Within optB86b-vdW, CdHg3Ge2Si2P8 (space group C2) (remark: doubtful: it includes the strain energy of another functional's geometry) is found to have an enthalpy of formation of 0.0 eV/atom.
Within GGA-PBEsol, InBi (space group P6₃/mmc) is found to have an enthalpy of formation of 0.1 eV/atom.
Within r²SCAN-L, TiNbMo₂O₆ (space group R3) (on the lattice of TiVMo2O6) is found to have a calculated energy band gap of 0.0 eV.
VRu₄Ge₃ (space group I4/mmm) was studied in LDA, where its magnetic moment per atom equals 0.1 μB per atom.
Within r²SCAN, NiTa2Se6 (space group C2/m) (remark: doubtful: it includes the strain energy of another functional's geometry) is found to have an enthalpy of formation of -0.8 eV/atom.
Within GGA-PBEsol, VFe2Ni3 (space group P4/mmm) (+0.8% biaxial strain in the (001) plane) is found to have a strain perpendicular to the (001) plane of -0.738 %.
Within SOGGA, hexagonal WC (space group P6̄m2) (-1.5% uniaxial strain along [11-20]) is found to have an electronic DOS in a window of about ±0.2 eV centered on the Fermi energy of 0.139 states/eV per atom, an elastic strain energy of 4.836 meV per atom and a uniaxial tensile stress (negative in compression) of -10.17 GPa.
GdYP₂ (space group R3̄m) (+2.4% biaxial strain in the (0001) plane) was studied in PET-OMat-S (machine-learned potential), where its cell volume per atom equals 24 Å³/atom.